{"compound": "Ba6La2Fe4O15", "space_group": "Cc, No. 9", "system": "As interstitial (As(i))", "method": "r²SCAN+U", "single-atom arsenic binding energy in the host [eV]": -2.89, "ΔV on adding one As atom [Å3]": 26.9, "difference in total cell magnetic moment (with minus without one interstitial As atom) [μ_B]": -1}
{"compound": "Sc8CN3", "space_group": "R-3m", "system": "interstitial As", "method": "r²SCAN", "single-atom arsenic binding energy in the host [eV]": 1.97, "ΔV on adding one As atom [Å3]": 22.0, "difference in total cell magnetic moment (with minus without one interstitial As atom) [μ_B]": 0.00}